Compound	Space group	Case	Functional	Remark	Result
gas-phase abstraction Ru(acac)3 + OH → Ru(CH3C(O)CHC(CH2)O)(acac)2 + H2O	-	acac: acetylacetonate	ωB97X-D3(BJ)	-	C-H distance (reacting bond in the first reactant) 1.10 Å; C-H Mayer bond order (reacting bond in the first reactant) 0.96; Hirshfeld charge on the Ru in the first reactant 0.57 e; Hirshfeld charge on the C at the reaction site in the first reactant -0.11 e
free-standing ZrO<sub>2</sub> slab (parent phase: monoclinic P21/c, orientation: (001), cation layers: 2)	-	2 × (O → 2 F) per face per cell, cell area 27 Å²	one-shot HSE06 on r2SCAN+rVV10 orbitals and geometries	not checked against measurements; the bare film is only metastable	energy change from the bare film (per O replaced by 2 F, taking up HF and giving off H2O, negative if favorable) -2.257 eV; change in ionisation energy from the bare film (from the bulk band edge, mean of both faces) 2.48 eV
first transition state in the aqueous cleavage of the Si-H bond of Si-H on the dimer of a nine-atom cage cut from Si(100) and capped with H (a cluster model of silicon) by F⁻ with NH4⁺	-	3 further explicit waters, etchant at 1 mol/L, its parts already together, associative path; at this point: Si-F forms	B3LYP-D4/C-PCM	-	Si-H distance (bond to the leaving group) 1.485 Å; magnitude of the imaginary frequency 93 cm-1; Si-F distance (forming bond) 2.196 Å; angle between the forming bond and the bond to the leaving group 81 degrees
zinc-blende GaP	-	vacancy-oxygen pair (VGa–OP), charge 0, spin 1, about C3v symmetry, nucleus: Ga with 4 P at 2.36 to 2.37 Å, 4.65 Å from the atom with the most spin, mean of 3 alike	hybrid DFT (HSE06)	-	net spin on the atom (in its Voronoi cell) -0.001 electrons; net s spin on the atom (in its PAW sphere) -0.001 electrons; net p spin on the atom (in its PAW sphere) -0.002 electrons; net d spin on the atom (in its PAW sphere) 0.001 electrons
OsSi	Pm-3m	free-standing 1.91 nm thick (100) film, 13 atomic layers, both faces Si-terminated, 300 K, current along [010]	DFT (r2SCAN)	not checked against measurements; magnetic here, unlike the bulk, perhaps spuriously; functionals differ widely on its moments; another spin state competes	ballistic conductance per width 13.4 G₀/nm; ballistic conductance per cross-sectional area 0.542 ×10¹⁵ S/m²; ratio to the bulk's ballistic conductance per area 1.25; ratio to the bulk's conductivity (at the same constant relaxation time) 0.695; share of the ballistic conductance in the better-conducting spin channel 50 %
BOC(CF<sub>3</sub>)(CHC(CF<sub>3</sub>)(O))* → hfac* + B* on the Ir(100) surface	-	hfac: hexafluoroacetylacetonate	rev-vdW-DF2	this method missed its lab check	activation barrier from the adsorbed reactant 1.07 eV
cubic Y2O3	Ia-3	Cl on O's site, charge 0, spin 1/2, about C1 symmetry, nucleus: O with 4 Y at 2.23 to 2.29 Å, 3.87 Å from the atom with the most spin	hybrid DFT (HSE06)	-	isotropic ¹⁷O hyperfine coupling a -13.5 MHz; axial ¹⁷O hyperfine coupling b (A∥ = a + 2b) -2.58 MHz; quadrupole coupling eQVzz/h of ¹⁷O -0.58 MHz; field-gradient asymmetry η 0.41; net spin on the atom (in its Voronoi cell) 0.050 electrons; net s spin on the atom (in its PAW sphere) 0.002 electrons
reaction Ni(iPr-amd)2* → Ni(CH3CH(CH2)NC(CH3)NCH(CH3)CH3)(iPr-amd)* + H* on Al/Ni-terminated NiAl(110) precovered with 0.6 iPr-amd per nm²	-	1.64 nm² cell, iPr-amd: N,N'-diisopropylacetamidinate	r2SCAN+rVV10//rev-vdW-DF2	the same calculation in rev-vdW-DF2 missed its lab check on clean surfaces' barriers; the layer rearranges into a higher form than its reference, and a lower one may exist	activation barrier from the adsorbed reactant 0.97 eV
amorphous form of Ga<sub>2</sub>O<sub>3</sub>	-	Ga atom (bonded to 5 O and 1 H; to 5 O without the defect; 2.15 Å from the defect) at interstitial H (charge -1; as H on metal; nearest metals Ga at 1.5 Å, Ga at 2.2 Å, Ga at 2.7 Å, Ga at 2.8 Å and Ga at 2.9 Å)	HSE06 on r2SCAN geometries	such values missed their lab check; a learned potential made the glass; usually not the lowest form at this charge	quadrupole coupling C_Q of ⁷¹Ga -12.7 MHz
amorphous InZnO_x (In/Zn = 1/3)	-	O atom (bonded to 3 In; 3.86 Å from the defect) at interstitial H (charge +1; as a hydroxyl; nearest metals Zn at 2.4 Å, Zn at 2.5 Å, Zn at 2.7 Å, In at 2.8 Å and Zn at 3.0 Å)	HSE06 on r2SCAN geometries	such values missed their lab check; a learned potential made the glass	quadrupole coupling C_Q of ¹⁷O 4.76 MHz
α-quartz SiO<sub>2</sub>	-	hydrogen-vacancy pair (H<sub>i</sub>–Vac<sub>Si</sub>), N↑ − N↓ equivalent to 1 μB at q = -2 and 0 μB at q = -3, higher-lying local minimum at q = -2	DFT (r2SCAN)	one charge is never the lowest (negative U); an unsure charge correction; this method missed its lab check	transition level above valence band (-2/-3) 3.32 eV; transition level below conduction band (-2/-3) 3.29 eV
fluorinated monoclinic HfO2(-111), with 18.3 F per nm²	-	surface F atom (bonded to Hf, and to Hf of the adsorbate; 0.5 Å above the adsorbate-free surface's top heavy atom) beside intact adsorbed HfCp(NMe2)3, coverage 0.76 per nm²	r2SCAN on r2SCAN+rVV10 geometries	the surface is metastable, as it has a lower form; a bond of the surface opens	Bader charge of F (ground state) -0.75 e; Bader charge of F (with the core hole, counting its charge) -0.02 e